At the ωB97X-D3(BJ) level, the gas-phase protonolysis TS for WH2(CH3)4 + H2 → WH3(CH3)3 + CH4 (singlet path) shows an absolute frequency of the imaginary mode of 925 cm-1, a length of the additional W-H bond between the two reactants of 1.84 Å, a Mayer bond order (MBO) of the additional W–H bond linking the reactants of 0.30 and a Hirshfeld charge of the first reactant fragment of -0.05 e.